Compound & Space group & Functional & Remark & Energy relative to the Cmc21 ordering [meV/atom] \\
\hline
aluminum tantalate (AlTaO$_{4}$) & P1 & LDA & doubtful: it includes the strain energy of another functional's geometry & -119.8 \\
MoRuN$_{2}$ & P$\bar{3}$m1 & GGA-PBEsol & doubtful: it includes the strain energy of another functional's geometry & 25.64 \\